Calculated properties

With DFT-r2SCAN, we obtain for Nb1 O8 Sc1 Si2 in I-4m2 a density of 4.29 g/cm³, an energy above competing phases of 44 meV/atom and a cohesive energy of 6.69 eV/atom.
Calculations on Mg2NbN3 in P21/c with DFT-r2SCAN yield a density of 4.83 g/cm³, an energy above competing phases of 11 meV/atom and a cohesive energy of 5.27 eV/atom.
Calculations on Sc17RuTaMo2O36 in P1 with DFT-r2SCAN yield a density of 4.66 g/cm³, an energy above competing phases of 33 meV/atom and a cohesive energy of 6.85 eV/atom.
Calculations on Ac₂AgS (actinium silver sulfide) in Cmcm with r2SCAN+rVV10 yield a density of 8.18 g/cm³, an energy above competing phases of 37 meV/atom, a cohesive energy of 4.74 eV/atom and a states at Fermi level of 0.57 per eV per atom.